DFT results

crystal  symmetry  system  method  result
rutile GeO2  P42/mnm  N on O's site, charge 0, spin 1/2, about C2v symmetry  r²SCAN on HSE06 geometries  net spin on all the Ge atoms -0.03 electrons; net spin on all the N atoms 0.88 electrons; net spin on all the O atoms 0.15 electrons
zinc-blende SiGe  F-43m  P on Ge's site next to a vacancy of Si, an ordered alloy, charge 0, spin 1/2, about Cs symmetry  DD-PBE0 on HSE06 geometries  net spin on all the Ge atoms 0.66 electrons; net spin on all the P atoms 0.01 electrons; net spin on all the Si atoms 0.33 electrons
α-quartz SiO2  P3221  Ge on Si's site next to N on O's site, charge 0, spin 1/2, about C1 symmetry  PBEsol on HSE06 geometries  net spin on all the Ge atoms 0.00 electrons; net spin on all the N atoms 0.84 electrons; net spin on all the O atoms 0.15 electrons; net spin on all the Si atoms 0.01 electrons